DFT results

RuPt (space group P4/mmm), on the lattice of FePt by r2SCAN-L → average DOS within approximately ±0.2 eV of the Fermi level 1.359 states/eV per atom, average band velocity magnitude at EF 4.866 10⁵ m/s
cubic ScAgZnAl (space group F4̄3m), +3% equibiaxial strain in (001), other strain components zero by LDA → average band velocity magnitude at EF 7.627 10⁵ m/s, E_strained − E_unstrained 18.39 meV atom⁻¹, average in-plane stress (σxx + σyy)/2 (tensile > 0) 6.012 GPa
Co7In (space group Fm-3m) by PBEsol → elastic constant C44 114.2 GPa, maximum atom-resolved spin moment 1.683 μ_B, Poisson's ratio νH in the Hill approximation 0.330, longitudinal acoustic velocity (polycrystalline average) 5.584 km/s, shear sound speed (polycrystalline) 2.814 km/s, θD from the mean sound velocity 416.1 K
orthorhombic LaTiC (space group Pmmn) by PET-OMat-S (machine-learned potential) (remark: without LO-TO splitting) → highest phonon wavenumber at q = 0 (without LO–TO splitting) 535 cm⁻¹
trigonal ZrSiC₂ (space group P3m1) by SOGGA11 → computed electronic band gap 1.00 eV
AlSn3Cu2 (space group Fmm2), -3.6% uniaxial strain along [010] by PBEsol → volume 18.6 Å^3/atom
K2InBiI5Br (space group P1) by HSE06 → formation energy -1.08 eV atom⁻¹
monoclinic Ba₂Nb₂O₇ (space group C2/m), +1.5% uniaxial deformation along [010] by r2SCAN → static dielectric constant 8.0